{"compound": "Si (silicon)", "system": "substitutional vanadium impurity, charge 0, spin 1/2, about D2d symmetry, nucleus: V with 4 Si at 2.45 to 2.46 Å, part of the defect and with the most spin", "method": "r2SCAN on HSE06 geometries", "remark": "the ground state is unsure; sensitive to the k-mesh", "site spin magnetisation (Voronoi-cell integration) [electrons]": 1.338}